Computed values

With rVV10, we obtain for BrTeTl₃ in C2/m a softest optical mode frequency at q = 0 (negative if unstable) of 15.62 cm⁻¹.

With r2SCAN+D4, we obtain for Cu₂O₂Sr in I4₁/amd (+0.8% uniaxial strain along [110]) a softest optical mode frequency at q = 0 (negative if unstable) of 55.92 cm⁻¹ and a mean long-wavelength refractive index of 2.362.